Simulation summary

When the elementary step CH3CH* + O* → CH2CH* + OH* on Mo(111) is calculated with optB88-vdW//rev-vdW-DF2 (remark: the same calculation in rev-vdW-DF2 missed its lab check), the reaction barrier referenced to the separately adsorbed reactants is 1.02 eV.
We ran optB88-vdW//rev-vdW-DF2 on the reaction acac* + O* → CH3C(O)CHC(CH2)O* + OH* on Ru(0001) (acac: acetylacetonate) (remark: the same calculation in rev-vdW-DF2 missed its lab check) and found that its reaction barrier referenced to the separately adsorbed reactants is 1.40 eV.
When the reaction Ir(Me-amd)(CO)2* + O* → Ir(CH3NC(CH3)NCH2)(CO)2* + OH* on Ir(111) (Me-amd: N,N'-dimethylacetamidinate) is calculated with rev-vdW-DF2 (remark: this method missed its lab check), the reaction barrier referenced to the separately adsorbed reactants is 1.26 eV.
When the surface reaction of acac ligands with adsorbed HCOOH to adsorbed Hacac and HCOO on Rh(111) (Hacac: acetylacetone (enol), acac: acetylacetonate) is calculated with rev-vdW-DF2 (remark: this method missed its lab check), the reaction barrier referenced to the separately adsorbed reactants is 0.05 eV.